First-principles data

We ran r²SCAN+rVV10 on the band of the Si-O stretch of OH bonded to Si (mixed with the antisymmetric Si-O stretch of O bonded to two Si; the lower in wavenumber of 2 such; one mode per cell) at the reacting site after the step O-H* + O-Si(nPr)Cl2* → (O)2Si(nPr)Cl* + HCl (earlier: Si(nPr)Cl3 binds at O-H and loses Cl as HCl) on amorphous SiO2 surface with 4.1 OH groups per nm² (in-plane cell area of 1.5 nm²) (remark: one small patch, and a learned potential made the glass; the product may have lower forms) and found that its mean length of the stretching bonds is 1.612 Å, its Cartesian force constant between the bond's two atoms (along the bond) is 29.4 eV/Å² and its share of the named motion in the band is 63 %.
When the band of the C-H stretch of CH bonded to two C and two Mo (the lower in wavenumber of 2 such; one mode per cell) at the reacting site after the step C5H5* → C5H4* + H* (earlier: Cp is adsorbed alone) on uncovered (110) face of molybdenum (in-plane cell area of 1.1 nm²) is calculated with PBEsol (remark: the product may have lower forms), the mean length of the stretching bonds is 1.134 Å.
We ran rev-vdW-DF2 on the band of the symmetric C-H stretch of CH3 bonded to N (6 modes per cell) at the reacting site after the step O-H* + Hf(NMe2)4 → O-Hf(NMe2)3* + HNMe2 on Si0.5Ge0.5(100), with OH on each dimer's Si and H on its Ge, on alternate sides of the row (1.2 nm² cell) (remark: one random arrangement of the alloy; the product may have lower forms) and found that its mean length of the stretching bonds is 1.111 Å.
When the band of the antisymmetric C-H stretch of CH3 bonded to C (4 modes per cell) at the reacting site before the step O-SiH2(NEt2)* + H2O → O-SiH2(OH)* + HNEt2 (earlier: SiH2(NEt2)2 binds at O-H and loses NEt2 as HNEt2) on amorphous InGaZnO4 surface with 6.9 OH groups per nm² (in-plane cell area of 1.2 nm²) is calculated with rev-vdW-DF2 (remark: one small patch, and a learned potential made the glass), the mean length of the stretching bonds is 1.102 Å.
When the band of the O-H stretch of hydrogen-bonded OH bonded to Si (the highest in wavenumber of 3 such; one mode per cell) at the reacting site after the step O-H* + Hf(NMe2)4 → O-Hf(NMe2)3* + HNMe2 on fully OH-covered Si-face 4H-SiC(0001) surface (one OH on each surface Si) (in-plane cell area of 1.0 nm²) is calculated with r²SCAN+rVV10 (remark: an idealized termination; the product may have lower forms), the mean length of the stretching bonds is 0.971 Å, the Cartesian force constant between the bond's two atoms (along the bond) is 45.0 eV/Å² and the hydrogen-bond length from H to O is 2.13 Å.
We ran PBEsol on the band of the antisymmetric N-H stretch of NH2 bonded to Hf (the lower in wavenumber of 2 such; one mode per cell) at the reacting site after the step N-H* + N-Hf(NH2)3* → (N)2Hf(NH2)2* + NH3 (earlier: HfCl4 binds at N-H and loses Cl as HCl, then NH3 replaces the grafted group's Cl with NH2, releasing HCl (three times)) on β-Si3N4(0001) surface terminated with 6.0 NH2 and 6.0 NH per nm² (in-plane cell area of 1.5 nm²) (remark: the product may have lower forms) and found that its mean length of the stretching bonds is 1.025 Å.
When the band of the antisymmetric Si-C stretch of CH3 bonded to Si (mixed with the rock of CH3 bonded to Si; the higher in wavenumber of 2 such; one mode per cell) at the reacting site after the step SiMe3Cl → SiMe3* + Cl* on bare p(2x2) Si(100) slab with buckled Si–Si dimers (in-plane cell area of 1.2 nm²) is calculated with r²SCAN+rVV10 (remark: the product may have lower forms), the mean length of the stretching bonds is 1.870 Å, the Cartesian force constant between the bond's two atoms (along the bond) is 14.3 eV/Å² and the share of the named motion in the band is 44 %.
We ran PBEsol on the band of the Al-O stretch of OH bonded to two Al and Mo (mixed with the bend of OH bonded to two Al and Mo; antisymmetric Mo-O stretch of O bonded to two Al and Mo; one mode per cell) at the reacting site before the step O-H* + (O)2MoF4* → (O)3MoF3* + HF (earlier: MoF6 binds at O-H and loses F as HF, then the grafted group loses F as HF to another O-H) on surface-hydroxylated α-Al2O3(0001) with bridge-bonded OH at an areal density of 15.3 nm⁻² (in-plane cell area of 1.4 nm²) and found that its mean length of the stretching bonds is 1.844 Å.
When the band of the antisymmetric C-H stretch of CH3 bonded to three Ru (2 modes per cell) at the reacting site after the step SiMe3* → SiMe2* + Me* (earlier: SiMe3(NMe2) dissociates at its bond to NMe2) on bare Ru(0001) (1.0 nm² cell) is calculated with PBEsol (remark: the product may have lower forms), the mean length of the stretching bonds is 1.133 Å.
When the band of the Al-Cl stretch of Cl bonded to Al (one mode per cell) at the reacting site after the step MoCl5 → MoCl4* + Cl* on bare Al(111) (1.1 nm² cell) is calculated with rev-vdW-DF2 (remark: the product may have lower forms), the mean length of the stretching bonds is 2.177 Å.
We ran rev-vdW-DF2 on the band of the Mo-Cl stretch of Cl bonded to Mo (mixed with the Hf-O stretch of O bonded to Hf and Mo; Hf-O stretch of OH bonded to two Hf; 2 modes per cell) at the reacting site after the step O-H* + MoO2Cl2 → O-MoO2Cl* + HCl on hydroxylated monoclinic HfO2(-111), with 2.3 terminal OH and 2.3 bridging OH per nm² (1.3 nm² cell) (remark: the product may have lower forms) and found that its mean length of the stretching bonds is 2.274 Å.